DFT results

5-layer stack of WS2 in AbA BcB CbC BcB AbA stacking, sites lettered from the bottom, anions in capitals by r²SCAN+rVV10 → van der Waals gap between the facing atomic planes of layers 1 and 2 from the bottom 3.127 Å, van der Waals gap between the facing atomic planes of layers 2 and 3 from the bottom 3.126 Å, van der Waals gap between the facing atomic planes of layers 3 and 4 from the bottom 3.126 Å, van der Waals gap between the facing atomic planes of layers 4 and 5 from the bottom 3.127 Å
gaseous RhMeF2, name: difluoro(methyl)rhodium by PBE0-D3(BJ)//ωB97X-D3(BJ) (remark: the singlet is spin-contaminated, so the true gap is probably about twice this) → electronic energy difference (singlet minus triplet) 0.35 eV